DFT results

Q: What does r²SCAN+rVV10 give for the band of the Si-O stretch of OH bonded to Hf and Si (one mode per cell) at the reacting site after the step O-HfI3* + NH3 → O-HfI2(NH2)* + HI (earlier: HfI4 binds at O-H and loses I as HI) on SiO2(101) (α-cristobalite, 4.9 single silanols/nm²) (1.6 nm² supercell) (remark: not checked against measurements; the product may have lower forms)?
A: The infrared intensity (per cell, field normal to the surface) is 61 km/mol.